DFT results

[PET-OMat-S+D3(BJ) (machine-learned potential)] hexagonal N3YZn3 in P63/mmc: compression modulus = 151 GPa
[PET-OMAD-S (machine-learned potential)] LaTa2Ru3 in P4/mmm: ΔH_f = -0.37 eV/atom
[PBEsol] monoclinic CdCsInP2 (100) surface in C2/m, film 13.7 angstroms in thickness: calculated minimum direct energy gap = 0.800 eV
[PBEsol] orthorhombic AlIn3N4 in Pmm2: calculated largest energy gap near the Fermi level = 0.238 eV, calculated highest occupied to lowest unoccupied eigenvalue gap = 0.238 eV